DFT results

(110)-oriented tetragonal Pd$_{2}$Sc$_{3}$ surface [P4/mmm, No. 123], 4.6 Å film; DFT-r2SCAN; surface energy 1.17 J/m2